DFT results

Tl<sub>2</sub>Sn<sub>2</sub>Se<sub>3</sub> (space group C2/m) by r2SCAN+rVV10 → mean Bader basin volume (Tl) 30.5 Å³, mean Bader basin volume (Sn) 25.8 Å³, mean Bader basin volume (Se) 30.1 Å³
Cr<sub>5</sub>Ir (space group P4/mmm) by r²SCAN → mean Bader basin volume (Cr) 11.9 Å³, mean Bader basin volume (Ir) 19.2 Å³
hexagonal GaP by r²SCAN → mean Bader basin volume (Ga) 14.7 Å³, mean Bader basin volume (P) 25.8 Å³
La2Pt4CuSi3 (space group P-4m2) by r²SCAN → mean Bader basin volume (La) 20.0 Å³, mean Bader basin volume (Pt) 23.1 Å³, mean Bader basin volume (Cu) 12.5 Å³, mean Bader basin volume (Si) 12.7 Å³
CaAu<sub>5</sub>Al<sub>2</sub> (space group Immm) by r²SCAN → mean Bader basin volume (Ca) 14.3 Å³, mean Bader basin volume (Au) 25.7 Å³, mean Bader basin volume (Al) 7.1 Å³
ScCoH<sub>3</sub> (space group Cmcm) by r²SCAN → mean Bader basin volume (Sc) 9.7 Å³, mean Bader basin volume (Co) 13.1 Å³, mean Bader basin volume (H) 5.4 Å³
Nb<sub>14</sub>WMo (space group Cmmm) by r²SCAN → mean Bader basin volume (Nb) 17.4 Å³, mean Bader basin volume (W) 21.0 Å³, mean Bader basin volume (Mo) 19.1 Å³
C10H10N4 (space group P-1) by r2SCAN+rVV10 → mean Bader basin volume (C) 8.9 Å³, mean Bader basin volume (H) 5.9 Å³, mean Bader basin volume (N) 15.7 Å³
MnTcO<sub>4</sub>F (space group C2/m) by r2SCAN+U → mean Bader basin volume (Mn) 9.7 Å³, mean Bader basin volume (Tc) 11.5 Å³, mean Bader basin volume (O) 17.5 Å³, mean Bader basin volume (F) 16.9 Å³
D019 Fe<sub>3</sub>Sn (space group P6<sub>3</sub>/mmc) by r²SCAN → mean Bader basin volume (Fe) 12.5 Å³, mean Bader basin volume (Sn) 19.3 Å³
Ir<sub>4</sub>Sn<sub>3</sub>Ge (space group Pm) by r²SCAN → mean Bader basin volume (Ir) 20.9 Å³, mean Bader basin volume (Sn) 16.7 Å³, mean Bader basin volume (Ge) 14.1 Å³
Sr3Pt7Si2 (space group R-3m) by r²SCAN → mean Bader basin volume (Sr) 17.3 Å³, mean Bader basin volume (Pt) 22.6 Å³, mean Bader basin volume (Si) 8.9 Å³